First-principles data

[PBEsol ΔSCF on r2SCAN+rVV10 geometries] α-cristobalite SiO2(101) with 4.9 single silanols per nm², C atom (in a molecule with no bond to the surface; bonded to 2 H and 2 C; one of 2 alike) of intact adsorbed (1,3-cyclohexadiene)(methylcyclopentadienyl)iridium, coverage 0.61 per nm² (remark: its lab check passed, but had no case like this): C 1s binding energy (referenced to the vacuum level of the adsorbate-free surface, calibrated to one measured line) = 290.03 eV
[PBEsol ΔSCF on r2SCAN+rVV10 geometries] uncovered (0001) face of cobalt, C atom (bonded to N and 2 C, and to Co of the surface) of intact adsorbed benzotriazole, surface concentration Γ = 1.19 nm⁻² (remark: its lab check passed, but had no case like this): C 1s BE (vs. EF, one-point calibration to experiment) = 285.50 eV
[r2SCAN ΔSCF on r2SCAN+rVV10 geometries] RuAl(110) (clean surface), C atom (bonded to 3 C and Ru; C-C 1.43 to 1.52 Å, C-Ru 2.23 Å) of intact adsorbed (2,4-dimethylpentadienyl)(ethylcyclopentadienyl)ruthenium, surface concentration Γ = 1.00 nm⁻² (remark: its lab check passed, but had no case like this; partly dissociated, with a bond stretched by over 18%): C 1s BE (vs. EF, one-point calibration to experiment) = 284.24 eV
[RPBE ΔSCF on r2SCAN+rVV10 geometries] distorted cubic TaN(100) without adsorbates, C atom (bonded to 3 H and C; one of 8 alike) of intact adsorbed Ti(OiPr)4, surface concentration Γ = 0.65 nm⁻² (remark: its lab check passed, but had no case like this; the thin slab distorts; the surface is metastable, as it has a lower form; the slab is probably too thin, so it may be 0.4 eV off; the hole is probably overscreened in this small cell): C 1s BE (vs. EF, one-point calibration to experiment) = 285.72 eV
[PBEsol ΔSCF on r2SCAN+rVV10 geometries] bare Ta(110), C atom (in C4H12NSi; bonded to 3 H and Si, and to Ta of the surface) of reacted SiMe2(NMe2)2 (split into C4H12NSi (on Ta), C2H5N (on Ta) and H (on Ta)), coverage 0.81 per nm² (remark: its lab check passed, but had no case like this; other products may be lower): C 1s BE (vs. EF, one-point calibration to experiment) = 284.09 eV
[HSE06 ΔSCF on r2SCAN+rVV10 geometries] am-HfO2 with a surface F concentration of 6.7 at./nm², C atom (bonded to 3 H and C) of intact adsorbed acetic acid, surface concentration Γ = 0.84 nm⁻² (remark: its lab check passed, but had no case like this; one small patch, and a learned potential made the glass; the surface is metastable, as it has a lower form; at best metastable, as a reacted form is lower; a bond of the surface opens): C 1s binding energy (referenced to the vacuum level of the adsorbate-free surface, calibrated to one measured line) = 291.65 eV
[r2SCAN ΔSCF on r2SCAN+rVV10 geometries] bare Cu2O(111), C atom (in C3H7Cl2Si; bonded to 3 H and C) of reacted Si(nPr)Cl3 (split into C3H7Cl2Si (on Cu and O) and Cl (on Cu)), coverage 0.81 per nm² (remark: its lab check passed, but had no case like this; another termination may be more stable; the surface is metastable, as it has a lower form; includes a rearrangement of the slab; other products may be lower): C 1s binding energy (referenced to the vacuum level of the adsorbate-free surface, calibrated to one measured line) = 289.71 eV
[r2SCAN ΔSCF on r2SCAN+rVV10 geometries] Mo(110), with half a layer of O in threefold hollows (2×1), C atom (in C4H10N; bonded to 3 H and C; C-C 1.51 Å) of reacted Hf(NEt2)4 (split into C12H30HfN3 (on O) and C4H10N (on Mo)), coverage 0.55 per nm² (remark: its lab check passed, but had no case like this; other products may be lower): C 1s BE (vs. EF, one-point calibration to experiment) = 284.48 eV
[PBEsol ΔSCF on r2SCAN+rVV10 geometries] bare m-ZrO2(-111) surface, C atom (bonded to 3 H and C; one of 4 alike) of intact adsorbed SiH2(NEt2)2, surface concentration Γ = 0.75 nm⁻² (remark: its lab check passed, but had no case like this): C 1s binding energy (referenced to the vacuum level of the adsorbate-free surface, calibrated to one measured line) = 289.74 eV
[r2SCAN ΔSCF on r2SCAN+rVV10 geometries] F-terminated Si(100)-(2×1) (one F per dimer atom), C atom (in C5H2F6O2; bonded to H and 2 C) of reacted hexafluoroacetylacetone (enol) (inserted into a surface Si-Si bond), surface concentration Γ = 0.85 nm⁻² (remark: its lab check passed, but had no case like this; other products may be lower): C 1s binding energy (referenced to the vacuum level of the adsorbate-free surface, calibrated to one measured line) = 290.37 eV
[r2SCAN ΔSCF on r2SCAN+rVV10 geometries] pristine (0001) facet of β-phase Si3N4, C atom (bonded to 4 F) of intact adsorbed CF4, surface concentration Γ = 0.67 nm⁻² (remark: its lab check passed, but had no case like this; the surface is metastable, as it has a lower form; at best metastable, as a reacted form is lower; less sure, as electrons probably drifted into a level that the hole pulls down; functionals disagree widely): C 1s binding energy (referenced to the vacuum level of the adsorbate-free surface, calibrated to one measured line) = 301.20 eV
[RPBE ΔSCF on r2SCAN+rVV10 geometries] uncovered (111) face of copper, C atom (in C3NiO3; bonded to O and Ni; one of 3 alike) of the adsorbed product of the step Ni(CO)4 → Ni(CO)3* + CO*, surface concentration Γ = 1.14 nm⁻² (remark: its lab check passed, but had no case like this; the product may have lower forms): C 1s BE (vs. EF, one-point calibration to experiment) = 285.95 eV